First-principles data

## Ti2N2ICl (No. 25)
r2SCAN results
density: 4.08 g/cm^3
energy above the convex hull of competing phases: 14 meV atom⁻¹
DOS at the Fermi level: 0.024 per eV per atom

## ordered Mg0.8Cd0.2Te (No. 119)
HSE06 results
calculated minimum direct band gap: 2.78 eV
density: 4.13 g/cm^3
energy above the convex hull of competing phases: 2 meV atom⁻¹

## TlHgF2 (No. 139)
r²SCAN+rVV10 results
density: 9.73 g/cm^3
energy above the convex hull of competing phases: 13 meV atom⁻¹
cohesive energy of the solid: 2.84 eV atom⁻¹

## TlLuSe2 (R-3m)
HSE06+D3 results
V/N: 26.7 Å^3/atom